Calculated properties

Compound, Symmetry, Theory, Result
FeNi₁₄As, No. 123, r2SCAN, mean Bader charge (Fe) 0.51 e; mean Bader charge (Ni) -0.02 e; mean Bader charge (As) -0.18 e
HfTiCu₄, No. 65, r2SCAN, mean Bader charge (Hf) 1.46 e; mean Bader charge (Ti) 1.26 e; mean Bader charge (Cu) -0.68 e
K₂Mn₂C₁₂O₁₂·2H₂O, No. 14, r2SCAN+rVV10, mean Bader charge (K) 0.89 e; mean Bader charge (Mn) 1.61 e; mean Bader charge (H) 0.62 e; mean Bader charge (C) 0.87 e; mean Bader charge (O) -1.28 e
WMoTeSe3, P-6m2, r2SCAN+rVV10, mean Bader charge (W) 1.19 e; mean Bader charge (Mo) 0.85 e; mean Bader charge (Te) -0.29 e; mean Bader charge (Se) -0.58 e
Y₄AuTe, No. 62, r2SCAN, mean Bader charge (Y) 1.15 e; mean Bader charge (Au) -2.75 e; mean Bader charge (Te) -1.84 e
Sr2ZnBi2, Pbcm, r2SCAN+rVV10, mean Bader charge (Sr) 1.41 e; mean Bader charge (Zn) -0.01 e; mean Bader charge (Bi) -1.40 e
Mg₅Hg₃, No. 193, r2SCAN, mean Bader charge (Mg) 1.49 e; mean Bader charge (Hg) -2.49 e
MnNi₄Pt, No. 65, r2SCAN, mean Bader charge (Mn) 0.88 e; mean Bader charge (Ni) 0.01 e; mean Bader charge (Pt) -0.94 e
IrPtBi₄, No. 10, r2SCAN+rVV10, mean Bader charge (Ir) -0.88 e; mean Bader charge (Pt) -0.88 e; mean Bader charge (Bi) 0.44 e
Ti₃CS, No. 63, r2SCAN, mean Bader charge (Ti) 1.28 e; mean Bader charge (C) -2.14 e; mean Bader charge (S) -1.69 e
Sr₈Pd₅Pt, No. 82, r2SCAN, mean Bader charge (Sr) 1.28 e; mean Bader charge (Pd) -1.67 e; mean Bader charge (Pt) -1.88 e
SrNi₁₀P₆, No. 64, r2SCAN, mean Bader charge (Sr) 1.49 e; mean Bader charge (Ni) 0.13 e; mean Bader charge (P) -0.46 e
YInSn2, P4/mmm, r2SCAN, mean Bader charge (Y) 1.54 e; mean Bader charge (In) -0.29 e; mean Bader charge (Sn) -0.63 e
Ba5SnTe6, C2/m, r2SCAN+rVV10, mean Bader charge (Ba) 1.40 e; mean Bader charge (Sn) 0.79 e; mean Bader charge (Te) -1.30 e
Al3B28, P1, r2SCAN, mean Bader charge (Al) 2.27 e; mean Bader charge (B) -0.24 e
ErFeB₄, No. 55, r2SCAN, mean Bader charge (Er) 1.71 e; mean Bader charge (Fe) 0.47 e; mean Bader charge (B) -0.55 e
La₂Ir₄Ga₃Ge, No. 115, r2SCAN, mean Bader charge (La) 1.67 e; mean Bader charge (Ir) -1.23 e; mean Bader charge (Ga) 0.45 e; mean Bader charge (Ge) 0.26 e
Hf₃Zn₄Al₂, No. 12, r2SCAN, mean Bader charge (Hf) 1.22 e; mean Bader charge (Zn) -1.08 e; mean Bader charge (Al) 0.32 e
BaIrZn2In, P4/mmm, r2SCAN, mean Bader charge (Ba) 1.25 e; mean Bader charge (Ir) -1.43 e; mean Bader charge (Zn) 0.05 e; mean Bader charge (In) 0.08 e
RbLa₂C₆O₆N₆Cl, No. 176, r2SCAN, mean Bader charge (Rb) 0.91 e; mean Bader charge (La) 2.27 e; mean Bader charge (C) 1.86 e; mean Bader charge (O) -1.30 e; mean Bader charge (N) -1.34 e; mean Bader charge (Cl) -0.76 e
Pb₃In₂Cl₈, No. 12, r2SCAN+rVV10, mean Bader charge (Pb) 1.32 e; mean Bader charge (In) 0.82 e; mean Bader charge (Cl) -0.70 e
VMn2Rh, P4/mmm, r2SCAN, mean Bader charge (V) 0.65 e; mean Bader charge (Mn) 0.27 e; mean Bader charge (Rh) -1.18 e
Sc₃Ir₂Si₄, No. 62, r2SCAN, mean Bader charge (Sc) 1.57 e; mean Bader charge (Ir) -2.17 e; mean Bader charge (Si) -0.09 e
Ca₃BN₂I₃, No. 155, r2SCAN+rVV10, mean Bader charge (Ca) 1.54 e; mean Bader charge (B) 2.14 e; mean Bader charge (N) -2.20 e; mean Bader charge (I) -0.78 e